Simulation summary

r²SCAN+rVV10 run on AlSiPo (space group R-3m, No. 166) finished: energy above the convex hull = 34 meV per atom, cohesive energy = 3.79 eV per atom, density = 5.13 g cm⁻³, formation energy per atom including spin-orbit coupling = -0.046 eV per atom